Calculated properties

* ordered In0.125Al0.875N [Cm], Na at an interstitial site, an ordered alloy: r2SCAN with HSE06 band edges (remark: a lower state may be missing) highest stable charge 1 e, lowest stable charge 0.00 e
* tetragonal zirconium dioxide, Pd on the Zr site: HSE (remark: a further charge may be stable) highest stable charge 6 e, lowest stable charge -4 e
* alpha-GeTe [R3m], Bi on Te's site: DD-RSH-CAM (remark: this method missed its lab check) highest stable charge 0.00 e, lowest stable charge -1 e
* wurtzite CdSe [P63mc], Y on Cd's site: DD-RSH-CAM (remark: a further charge may be stable; this method missed its lab check) highest stable charge 1 e, lowest stable charge 0.00 e
* zinc-blende Ge0.5Si0.5, Ag on the Ge site: DD-RSH-CAM highest stable charge 1 e
* zinc-blende boron phosphide [F-43m], Cl at an interstitial site: r2SCAN with HSE06 band edges (remark: a lower state may be missing) highest stable charge 1 e, lowest stable charge 0.00 e
* FeSi-type RuSi [P213], As on Si's site: r2SCAN with HSE06 band edges (remark: a further charge may be stable; this method missed its lab check) highest stable charge 1 e, lowest stable charge 0.00 e
* ordered Hf0.5Zr0.5O2 [P21], F on the O site, an ordered alloy, on the 2a site with 2 Zr + 1 Hf + 1 O neighbours at a mean 2.21 Å: r2SCAN with HSE06 band edges (remark: this method missed its lab check) highest stable charge 1 e, lowest stable charge -1 e
* monoclinic HfO2 [P21/c], P on Hf's site: r2SCAN with HSE06 band edges (remark: this method missed its lab check) highest stable charge 1 e, lowest stable charge -1 e
* AlSb [F-43m], Ti on Al's site: HSE (remark: a charge may not be stable; this method missed its lab check) highest stable charge 1 e
* 2H-tungsten diselenide, K on the W site: HSE highest stable charge 0.00 e, lowest stable charge -2 e
* zinc-blende GaAs [F-43m], C on Ga's site: r2SCAN with HSE06 band edges (remark: this method missed its lab check) highest stable charge 1 e, lowest stable charge -1 e
* cubic Y2O3 [Ia-3], interstitial Ru: HSE (remark: a lower state may be missing; a charge may not be stable; the carriers may be the host's own; this method missed its lab check) highest stable charge 5 e
* disilicon dinitride oxide (Si2ON2) [Cmc21], Cr on the Si site: r2SCAN with HSE06 band edges (remark: a charge may not be stable; a further charge may be stable; the carriers may be the host's own; this method missed its lab check) highest stable charge 2 e, lowest stable charge -4 e
* indium nitride (InN), O on the N site: r2SCAN with HSE06 band edges (remark: a further charge may be stable; this method missed its lab check) highest stable charge 1 e, lowest stable charge 0.00 e
* germanium (Ge), Mo at an interstitial site: r2SCAN with HSE06 band edges (remark: a lower state may be missing; this method missed its lab check) highest stable charge 1 e, lowest stable charge 0.00 e
* beta-silicon carbide, Nb on the C site: HSE (remark: a further charge may be stable) highest stable charge 3 e, lowest stable charge 0.00 e
* alpha-aluminium fluoride, Be on the Al site: DD-RSH-CAM (remark: a lower state may be missing; a further charge may be stable; this method missed its lab check) highest stable charge 3 e, lowest stable charge -1 e
* ordered Sc0.125Al0.875N [Cm], Ti on the Sc site, an ordered alloy: DD-RSH-CAM (remark: this method missed its lab check) highest stable charge 1 e, lowest stable charge -1 e
* cubic diamond (carbon), substitutional Hf atom: HSE highest stable charge 1 e, lowest stable charge -1 e
* α-quartz SiO2 [P3221], Ce on Si's site: HSE (remark: the carriers may be the host's own; a charge may not be stable; a further charge may be stable; not checked against measurements) highest stable charge 2 e
* magnesium aluminate spinel, Na on the Mg site: DD-RSH-CAM (remark: a lower state may be missing; the carriers may be the host's own; a charge may not be stable; a further charge may be stable; this method missed its lab check) highest stable charge 1 e
* orthorhombic germanium selenide, Zn on the Ge site: HSE (remark: a charge may not be stable) highest stable charge 0.00 e, lowest stable charge -2 e
* silicon (Si), Cr at an interstitial site: r2SCAN with HSE06 band edges (remark: a lower state may be missing; a further charge may be stable) highest stable charge 1 e, lowest stable charge 0.00 e